{"formula": "Hf3BN2", "sg": "Immm", "xc": "TM", "density of states within about 0.2 eV of the Fermi level [states/eV per atom]": 0.226}
{"formula": "Ir5Rh3", "sg": "P4/mmm", "xc": "r2SCAN meta-GGA", "density of states within about 0.2 eV of the Fermi level [states/eV per atom]": 0.963}
{"formula": "Co2InGe2", "sg": "P-3m1", "xc": "vdW-DF-cx", "density of states within about 0.2 eV of the Fermi level [states/eV per atom]": 0.354}
{"formula": "CrTiAg2S4", "sg": "P2/m, monoclinic", "xc": "mBEEF", "density of states within about 0.2 eV of the Fermi level [states/eV per atom]": 0.131, "spin polarisation near the Fermi level [%]": 99.78, "largest spin moment on one atom [μB]": 3.106}